Simulation summary

At the r2SCAN meta-GGA level, Ga2Se2S (Cc) shows a phonon cut-off frequency ν_max of 415 cm-1, a highest Γ-point LO phonon wavenumber of 415 cm-1, an average phonon frequency ⟨ω⟩ of 180 cm-1, a Debye temperature ΘD based on the mean phonon frequency ⟨ω⟩ of 346 K, a width of the largest phonon bandgap of 104 cm-1 and a zero-point energy of 33.6 meV/atom.
At the r2SCAN meta-GGA level, HgIn2S4 (Fd-3m) shows a phonon cut-off frequency ν_max of 351 cm-1, an average phonon frequency ⟨ω⟩ of 179 cm-1, a Debye temperature ΘD based on the mean phonon frequency ⟨ω⟩ of 343 K, a width of the largest phonon bandgap of 19 cm-1, a zero-point energy of 33.2 meV/atom and a specific heat at constant volume at 298 K of 0.290 J g⁻¹ K⁻¹.
At the r²SCAN+U level, MnNbO3 (P-1) shows a phonon cut-off frequency ν_max of 718 cm-1, a highest Γ-point LO phonon wavenumber of 702 cm-1, an average phonon frequency ⟨ω⟩ of 340 cm-1, a Debye temperature ΘD based on the mean phonon frequency ⟨ω⟩ of 652 K, a width of the largest phonon bandgap of 0 cm-1 and a zero-point energy of 63.2 meV/atom.
According to r2SCAN meta-GGA, magnesium iron hydride (Mg2FeH6) (Fm-3m) has a phonon cut-off frequency ν_max of 2004 cm-1, an average phonon frequency ⟨ω⟩ of 848 cm-1, a Debye temperature ΘD based on the mean phonon frequency ⟨ω⟩ of 1627 K, a width of the largest phonon bandgap of 772 cm-1, a zero-point energy of 157.8 meV/atom and a specific heat at constant volume at 298 K of 0.945 J g⁻¹ K⁻¹.